Q: What does r2SCAN+DMFT at 600 K with a fixed double counting give for Fe<sub>9</sub>Te<sub>8</sub> [#225] (double counting: fixed, bands: r2scan, kelvin: 600)?
A: The relative change in ρ at one-tenth of the assumed scattering rate is 0.00 %, the DMFT power factor in the paramagnetic state at 600 K is 0.6 μW/(cm K²) and the electronic thermal conductivity κ<sub>e</sub> in the paramagnetic state at 600 K from DMFT is 3.7 W/(m K).

Q: What does r2SCAN+DMFT at 600 K with a fixed double counting give for YFe<sub>2</sub>B<sub>2</sub> [#139] (double counting: fixed, bands: r2scan, kelvin: 600)?
A: The relative change in ρ at one-tenth of the assumed scattering rate is 44 % and the electronic thermal conductivity κ<sub>e</sub> in the paramagnetic state at 600 K from DMFT is 18.6 W/(m K).

Q: What does r2SCAN+DMFT at 600 K with a fixed double counting give for CoZn [#123] (double counting: fixed, bands: r2scan, kelvin: 600)?
A: The relative change in ρ at one-tenth of the assumed scattering rate is 40 % and the electronic thermal conductivity κ<sub>e</sub> in the paramagnetic state at 600 K from DMFT is 31.2 W/(m K).

Q: What does r2SCAN+DMFT at 600 K with U = 3 eV and a fixed double counting give for V<sub>2</sub>MnCo<sub>2</sub>NiSb<sub>3</sub> [#44] (u: 3.0, double counting: fixed, bands: r2scan, kelvin: 600)?
A: The relative change in ρ at one-tenth of the assumed scattering rate is 39 %, the DMFT power factor in the paramagnetic state at 600 K is 30.0 μW/(cm K²) and the electronic thermal conductivity κ<sub>e</sub> in the paramagnetic state at 600 K from DMFT is 1.9 W/(m K).

Task: estimate the r2SCAN+DMFT at 600 K with a fixed double counting result for MgFeGe [#129] (double counting: fixed, bands: r2scan, kelvin: 600).
Answer: relative change in ρ at one-tenth of the assumed scattering rate 3 % and electronic thermal conductivity κ<sub>e</sub> in the paramagnetic state at 600 K from DMFT 6.0 W/(m K)

Task: estimate the r2SCAN+DMFT at 600 K with a fixed double counting result for full-Heusler Fe<sub>2</sub>MnSi (double counting: fixed, bands: r2scan, kelvin: 600).
Answer: relative change in ρ at one-tenth of the assumed scattering rate 10 %, DMFT power factor in the paramagnetic state at 600 K 4.2 μW/(cm K²) and electronic thermal conductivity κ<sub>e</sub> in the paramagnetic state at 600 K from DMFT 5.1 W/(m K)

Q: What does r2SCAN+DMFT at 600 K with a fixed double counting give for K3Na4Mn12Ga4As12Te4 [P-3m1] (double counting: fixed, bands: r2scan, kelvin: 600)?
A: The relative change in ρ at one-tenth of the assumed scattering rate is 12 %, the DMFT power factor in the paramagnetic state at 600 K is 4.2 μW/(cm K²) and the electronic thermal conductivity κ<sub>e</sub> in the paramagnetic state at 600 K from DMFT is 0.5 W/(m K).

Q: What does r2SCAN+DMFT at 600 K with a fixed double counting give for ErCoGe [#189] (double counting: fixed, bands: r2scan, kelvin: 600)?
A: The relative change in ρ at one-tenth of the assumed scattering rate is 60 %.

Q: What does r2SCAN+DMFT at 600 K with U = 4 eV and a fixed double counting give for Mn<sub>8</sub>InSn<sub>3</sub>S<sub>16</sub> [#47] (u: 4.0, double counting: fixed, bands: r2scan, kelvin: 600)?
A: The relative change in ρ at one-tenth of the assumed scattering rate is 5 %, the DMFT power factor in the paramagnetic state at 600 K is 2.0 μW/(cm K²) and the electronic thermal conductivity κ<sub>e</sub> in the paramagnetic state at 600 K from DMFT is 1.2 W/(m K).

Task: estimate the PBEsol+DMFT at 600 K result for Fe<sub>5</sub>O<sub>8</sub> [#212] (double counting: following, bands: pbesol, kelvin: 600).
Answer: relative change in ρ at one-tenth of the assumed scattering rate 10 %, DMFT power factor in the paramagnetic state at 600 K 5.1 μW/(cm K²) and electronic thermal conductivity κ<sub>e</sub> in the paramagnetic state at 600 K from DMFT 1.3 W/(m K)

Task: estimate the r2SCAN+DMFT at 600 K result for Ni12O13 [R-3] (double counting: following, bands: r2scan, kelvin: 600).
Answer: relative change in ρ at one-tenth of the assumed scattering rate 8 %, DMFT power factor in the paramagnetic state at 600 K 7.5 μW/(cm K²) and electronic thermal conductivity κ<sub>e</sub> in the paramagnetic state at 600 K from DMFT 2.6 W/(m K)

Task: estimate the PBEsol+DMFT at 600 K with a fixed double counting result for YMnGa [#62] (double counting: fixed, bands: pbesol, kelvin: 600).
Answer: relative change in ρ at one-tenth of the assumed scattering rate 1 %, DMFT power factor in the paramagnetic state at 600 K 0.0 μW/(cm K²) and electronic thermal conductivity κ<sub>e</sub> in the paramagnetic state at 600 K from DMFT 7.2 W/(m K)

Task: estimate the r2SCAN+DMFT at 600 K with a fixed double counting result for MnNiAl<sub>4</sub> [#141] (double counting: fixed, bands: r2scan, kelvin: 600).
Answer: relative change in ρ at one-tenth of the assumed scattering rate 43 % and electronic thermal conductivity κ<sub>e</sub> in the paramagnetic state at 600 K from DMFT 6.6 W/(m K)

Task: estimate the r2SCAN+DMFT at 600 K with a fixed double counting result for Fe<sub>3</sub>CoSi<sub>4</sub> [#143] (double counting: fixed, bands: r2scan, kelvin: 600).
Answer: relative change in ρ at one-tenth of the assumed scattering rate 35 % and electronic thermal conductivity κ<sub>e</sub> in the paramagnetic state at 600 K from DMFT 3.2 W/(m K)

Task: estimate the r2SCAN+DMFT at 600 K with a fixed double counting result for MnFeSi<sub>3</sub> [#116] (double counting: fixed, bands: r2scan, kelvin: 600).
Answer: relative change in ρ at one-tenth of the assumed scattering rate 19 %, DMFT power factor in the paramagnetic state at 600 K 4.2 μW/(cm K²) and electronic thermal conductivity κ<sub>e</sub> in the paramagnetic state at 600 K from DMFT 3.4 W/(m K)

Q: What does r2SCAN+DMFT at 600 K with a fixed double counting give for Mn<sub>3</sub>Te [#63] (double counting: fixed, bands: r2scan, kelvin: 600)?
A: The relative change in ρ at one-tenth of the assumed scattering rate is 1 %, the DMFT power factor in the paramagnetic state at 600 K is 0.1 μW/(cm K²) and the electronic thermal conductivity κ<sub>e</sub> in the paramagnetic state at 600 K from DMFT is 4.8 W/(m K).